Calculated properties

BaCuCmSe3 (Cmcm) was studied in r2SCAN+rVV10 shifted to the HSE06 gap, where its theoretical onset energy in excess of the band gap E_g equals 0.62 eV, its energy at which direct absorption first reaches 10 per micrometre equals 3.08 eV, its direct absorption coefficient at 589 nm equals 0.024 per μm and its η_max of an ideal 0.5 μm thick solar cell (direct transitions only) equals 9.8 %.

Within r²SCAN, Ti6Ga2C (titanium gallium carbide) (Fm-3m) is found to have an ω_p of 2.28 eV, an RMS Fermi velocity of 1.86 ×10⁵ m/s, a figure of merit ρ_0λ of 20.1 ×10⁻¹⁶ Ω m² and a spin polarization of the current of 1 %.